First-principles data

HSE06 on r²SCAN geometries predicts that the intrinsic stacking fault on (111) in BN (space group F-43m) (with 10×10²⁰ free electrons per cm³) (remark: not checked against measurements) has a planar fault energy of 271 mJ/m². DFT (r2SCAN) gives the (0001) intrinsic stacking fault with ...ABABCBCB... stacking in AlN (aluminium nitride) (space group P63mc, #186) (n = 10×10²⁰ cm⁻³) (remark: not checked against measurements) a planar fault energy of -7.5 mJ/m².